Simulation summary

crystal  symmetry  system  method  remark  result
a-In-Ga-Zn-O (In:Ga:Zn = 1:1:4) containing an H_i defect  -  averaged over sites  DD-PBE0 + transition-state theory with r2SCAN prefactors  a learned potential made the glass; not checked against measurements  log10(rate/s⁻¹) at T = 250 °C, Grotthuss-type proton hop from O to O with the lowest barrier, charge +1 7.4
RhSi (rhodium monosilicide)  Pnma  vacancy-mediated tantalum diffusion, Rh-site species + V_Rh pair, cell setting with b < a < c  DFT (r2SCAN)  -  net atomic charge of Ta from Bader analysis, lowest-energy state 1.28 e; magnetic moment of the tantalum atom in the minimum-energy configuration 0 μ_B; ΔV_rel (ground state) 0.7 Å³; closest Ta-Si contact in the lowest-energy structure 2.54 Å; closest Ta-Rh contact in the lowest-energy structure 2.67 Å
amorphous In-Zn oxide (In:Zn = 2:1)  -  O atom (bonded to 1 In and 3 Zn; 3.34 Å from the defect) at an O vacancy with one H 3.8 Å away (charge -1; as H on metal; the missing O was bonded to 3 In and 1 Zn; the metals nearest to the vacant site are Zn at 1.8 Å, In at 1.8 Å, In at 2.2 Å, Zn at 2.9 Å and In at 3.2 Å)  DFT (r2SCAN)  such values missed their lab check; a learned potential made the glass; it may ionize in a larger cell; metals trap two of the electrons, and in HSE06 such forms are almost never as stable as charge +1  ¹⁷O quadrupolar coupling constant C_Q 1.42 MHz; ηQ 0.20
Si(100)-(2×1) with coadsorbed NH2 and H (one pair per dimer, all NH2 along one edge of the dimer row)  -  gain peak (mostly the antisymmetric C-H stretch of CH3 bonded to N; the lower in wavenumber of 2 such) in the infrared difference spectrum (after less before, reacting groups only, field normal to the surface, 20 cm-1 line width) of the step N-H* + Hf(NEtMe)4 → N-Hf(NEtMe)3* + HNEtMe, slab model with a cell area of 1.2 nm²  r2SCAN+rVV10  the product may have lower forms  harm. freq. 2970 1/cm